Calculated properties

* IGZO (InGaZnO₄) [P2/m], pair made of a Sn-for-Ga substitution and a Zn-on-Ga antisite, cation-ordered structure, lowest-energy configuration for each charge state: HSE06 (remark: not checked against measurements) formation energy relative to the unstrained crystal at -1.5% hydrostatic volume strain, defect charge 0 167 meV, formation energy relative to the unstrained crystal at +1.5% hydrostatic volume strain, defect charge 0 -163 meV, formation enthalpy change of the defect in charge state 0 with -2% equibiaxial strain in the (001) plane 169 meV, formation enthalpy change of the defect in charge state 0 with +2% equibiaxial strain in the (001) plane -118 meV, ΔEf (q = 0) at -1% strain under uniaxial stress along [100] 12 meV, ΔEf (q = 0) at +1% strain under uniaxial stress along [100] -12 meV
* N₂/Ir(211): detailed balance with unit sticking on r2SCAN+rVV10//rev-vdW-DF2 (remark: the same calculation in rev-vdW-DF2 missed its lab check on binding energies) log10 k_des (s⁻¹) at 200 °C 3.8, log10 k_des (s⁻¹) at 300 °C 5.8, log10 k_des (s⁻¹) at 400 °C 7.1
* bare (111)-oriented copper surface, ordered monolayer of the thiol C11H24S (R-SH → RS* + ½ H2, R = undecyl): r2SCAN+rVV10 on rev-vdW-DF2 geometries (remark: not checked against measurements; without the metal adatoms that real thiolates bind; a small difference, which magnifies errors) differential reaction energy per molecule from 3.64 to 4.55 molecules/nm² (negative = favorable) -1.7 eV, differential reaction energy per molecule from 4.55 to 5.21 molecules/nm² (negative = favorable) -2.6 eV
* Al₃YN₄ [Cm], Si-for-N substitution, ordered alloy, Wyckoff position 2a, coordinated by 4 Al at an average distance of 2.02 Å: HSE06 (remark: this charge state isn't settled) nearest-neighbor Si-Al distance (charge state 0) 2.43 Å, off-center displacement of Si (charge state 0) 0.24 Å, nearest-neighbor Si-Al distance (charge state -1) 2.38 Å, off-center displacement of Si (charge state -1) 0.17 Å